Calculated properties

| compound | symmetry | system | theory | remark | result |
|---|---|---|---|---|---|
| molybdenum mononitride | Pnma | interstitial oxygen diffusion, O substituting for N and displacing it when at rest, top saddle along the 3D diffusion path, O bonded to 1 N, host N shifted off ideal lattice positions | DFT-r2SCAN | rough, from a coarse k-mesh | Ω_rel 11.6 Å³ |
| gaseous WF3(NH2) | - | name: amidotrifluorotungsten | binary-encounter-Bethe (BEB) theory on G0W0 levels//ωB97X-D3(BJ) | not checked against measurements | electron-impact TICS at 10 eV 0.221 Å²; electron-impact TICS at 12 eV 0.587 Å²; electron-impact TICS at 15 eV 1.28 Å²; electron-impact TICS at 20 eV 3.18 Å²; electron-impact TICS at 30 eV 6.43 Å²; electron-impact TICS at 50 eV 9.50 Å² |
| wolfram | Im3̄m | In impurity on the (110) surface, substitutional In on a step-edge W site of unreconstructed vicinal (5 4 1̄), 11.6 Å wide terraces, one In every 8.2 Å along the [11̄1] step direction | DFT-PBEsol | converged only to about 0.04 eV | WF shift vs. the pristine surface -0.03 eV |
| parallel bilayer of MgCl2 in AbC CaB stacking | - | stacking notation starts at the bottom, capitals mark anions | r²SCAN+rVV10 | not checked against measurements | interlayer sliding energy measured from the AbC AbC registry 45.22 meV per unit cell; vdW gap d_vdW (atomic plane to atomic plane) 3.671 Å |
| zinc-blende gallium(III) arsenide | - | Ir_Ga, q = +1, 1 unpaired spin, without phonon-carrier scattering | HSE06 (partly with r²SCAN force constants) + T-matrix and Boltzmann transport | the same calculation in r2SCAN missed its lab check on dopants that give free carriers; the defect's scattering is probably a little low; leaves out scattering by the defect's spin or reorientation; rough, as its electronic state depends on the k-points | lattice thermal conductivity at 300 K for a defect concentration of 1 × 10¹⁷ cm⁻³ 45.6 W m-1 K-1; lattice thermal conductivity at 300 K for a defect concentration of 1 × 10¹⁸ cm⁻³ 42.3 W m-1 K-1; lattice heat conductivity for 1 × 10¹⁹ defects per cubic centimeter at 300 K 32.0 W m-1 K-1; phonon thermal conductivity at 300 K and a defect density of 1 × 10²⁰ cm⁻³ 15.1 W m-1 K-1; phonon thermal conductivity at 300 K and a defect density of 1 × 10²¹ cm⁻³ 3.98 W m-1 K-1 |
| the reaction SiH4* → SiH3* + H* on Si-terminated C54-TiSi2(111) precovered with 10.3 CH3 per nm² | - | 1.36 nm² cell | harmonic transition-state theory on RPBE//rev-vdW-DF2 | the surface itself rearranges; the layer has a lower arrangement that the search missed; may include a further rebuilding of the surface; the reactant is unbound in this method, so this means little | log10 k_fwd (s⁻¹) at 200 °C -3.7; log10 k_fwd (s⁻¹) at 300 °C -1.3; log10 k_fwd (s⁻¹) at 400 °C 0.3 |
| HCHO* → CH₂* + O* on Mo(110) precovered with 2.9 (CH₃)₃CN/nm² | - | surface cell area 1.75 nm² | harmonic transition-state theory on r²SCAN+rVV10//rev-vdW-DF2 | the same calculation in rev-vdW-DF2 missed its lab check on clean surfaces' barriers; any barrier to entering the layer is left out | common logarithm of the reaction probability per surface collision from the gas phase at 300 °C, layer blocking not included 0.0 |
| the aqueous cleavage of the Si-O bond of Si(OSiH3)3-OSiH3 (a cluster model of SiO2) by H2F3⁻ | - | 3 further explicit waters, etchant at 1 mol/L, associative path | LC-ωPBE-D3(BJ)/SMD//B3LYP-D4 | this method missed its lab check | relative Gibbs energy of the post-reaction complex (25 °C, separated reactants as zero) 42.6 kJ mol⁻¹ |